Simulation summary

Compound, Symmetry, Functional, Mean electron effective mass [m_e]
C-type RhP3O9, -, r2SCAN, 20.00
C16H17ClN2O3, #2, r²SCAN+rVV10, 4.20
DyYN2, #123, r2SCAN, 0.20
Ag3VS4, #215, r²SCAN+rVV10, 6.00
BaHfS3, R-3c, r2SCAN, 0.39
RuOClF, Imm2, r²SCAN+rVV10, 0.56
C15H12N6O3Zn, #2, r²SCAN+rVV10, 11.00
Th2NpN5, #15, r2SCAN, 15.00
RbNp2Br7, #65, r²SCAN+rVV10, 10.00
ordered Ga0.875Al0.125P, #216, r2SCAN, 0.36
Sr3Ga2P4, #58, r²SCAN+rVV10, 0.35
MgPtAu2O4, P2/m, r2SCAN, 0.76
Sr2BeGe2O7, #113, r2SCAN, 0.45
Pb2CdPuO6, #12, r2SCAN, 13.00
Na2LiBiMg2O6, #12, r2SCAN, 0.55
BaZnMnF7, P21/c, r²SCAN+U, 9.40
K2PdS2, #71, r2SCAN, 0.76
wadeite-type Rb2SnSi3O9, -, r2SCAN, 0.47
C34H18O20Sr5, P-1, r²SCAN+rVV10, 7.40
CsCeCdSe3, #63, r²SCAN+rVV10, 23.00
BaSnF6, R-3, r2SCAN, 0.66
ordered K0.5Na0.5CeS2, #74, r²SCAN+rVV10, 0.88
RbAs4O6At, P6/mmm, r²SCAN+rVV10, 0.42
W2(PO4)3, #14, r²SCAN+U, 36.00